{"compound": "titanium-containing Σ = 13 (510)[001] symmetrical tilt boundary in body-centred cubic Mo", "system": "substituting for Mo, 1.32 solute atoms per nm²", "method": "r²SCAN + Landauer transport", "remark": "this method missed its lab check on pure metals' clean boundaries; may not be converged", "additional specific resistance due to the solute [fΩ m²]": 0.057, "RA product [fΩ m²]": 0.645, "mean probability of electron backscattering at the interface [%]": 44.3, "ballistic Landauer conductance per unit area [×10¹⁵ S/m²]": 0.6872}